Calculated properties

We ran DFT (r2SCAN) on K2LiGaF6 (Fm-3m, cubic) and found that its formation energy is -3.12 eV atom⁻¹.
We ran PBEsol+SOC on In2Al3As3Bi2 (Imm2, orthorhombic) (remark: doubtful: it includes the strain energy of another functional's geometry) and found that its formation energy is -0.11 eV atom⁻¹.
We ran PET-OMat-S (machine-learned potential) on Ru2CoCu (R-3m, rhombohedral) and found that its formation energy is 0.23 eV atom⁻¹.
We ran mBEEF on BeZn2S2Te (P3m1) and found that its formation energy is -0.70 eV atom⁻¹.
We ran RPA@r2SCAN on CrZnAl2 (I-4m2, tetragonal) and found that its formation energy is -0.09 eV atom⁻¹.
When MnZrF6 (manganese hexafluorozirconate) (R-3, rhombohedral) is calculated with DFT-PBEsol, the formation energy is -3.20 eV atom⁻¹.
When PoTeSe4 (C2, monoclinic) is calculated with optPBE-vdW, the formation energy is -0.03 eV atom⁻¹.
When RbPbI3 (I4/mcm) is calculated with DFT-PBEsol, the formation energy is -1.14 eV atom⁻¹.
When MgZn4SSe4 (R3m, rhombohedral) is calculated with DFT (LDA), the formation energy is -0.77 eV atom⁻¹.
When CdB2TiO6 (R-3) is calculated with GAM (remark: doubtful: it includes the strain energy of another functional's geometry), the formation energy is -2.04 eV atom⁻¹.
We ran DFT-PBEsol on MgYAuCu (F-43m, cubic) and found that its formation energy is -0.48 eV atom⁻¹.
When TaPd2P2 (P-3m1, trigonal) is calculated with MS-B86bl, the formation energy is -0.43 eV atom⁻¹.
We ran hybrid DFT (HSE06) on AuCu4In (F-43m, cubic) and found that its formation energy is -0.05 eV atom⁻¹.
When Na2LiSbS4 (P-42m, tetragonal) is calculated with DFT (r2SCAN), the formation energy is -0.91 eV atom⁻¹.
When YZrCu (P4/nmm, tetragonal) is calculated with DFT (LDA) (remark: doubtful: it includes the strain energy of another functional's geometry), the formation energy is -0.07 eV atom⁻¹.
We ran DFT (r2SCAN) on LiBaAs (P-6m2) and found that its formation energy is -1.15 eV atom⁻¹.
When Ag2ZnSiSe3S (P1, triclinic) is calculated with DFT (LDA), the formation energy is -0.40 eV atom⁻¹.
We ran r2SCAN+D3(BJ) on Ga5N2As3 (R3m, rhombohedral) and found that its formation energy is -0.20 eV atom⁻¹.
When YCo2B2 (Fddd, orthorhombic) is calculated with DFT (r2SCAN), the formation energy is -0.49 eV atom⁻¹.
When MoGe2C3 (P3m1, trigonal) is calculated with MS2 (remark: doubtful: it includes the strain energy of another functional's geometry), the formation energy is 0.60 eV atom⁻¹.
When TaRuNiCu (Pmmm, orthorhombic) is calculated with DFT-PBEsol, the formation energy is -0.22 eV atom⁻¹.
We ran DFT-PBEsol on K2Li2ThO4 (C2/m, monoclinic) and found that its formation energy is -2.35 eV atom⁻¹.
When GaAl2N2As (P2_1, monoclinic) is calculated with DFT (r2SCAN), the formation energy is -0.88 eV atom⁻¹.
When Mg2Zn3STe4 (R3m, rhombohedral) is calculated with DFT (LDA), the formation energy is -0.50 eV atom⁻¹.